Calculated properties

Task: estimate the r2SCAN+rVV10 result for Ge₂ZnO₂Cl₂ [C2/m].
Answer: ⟨d⟩ from the Ge site to its 3 NNs 2.041 angstrom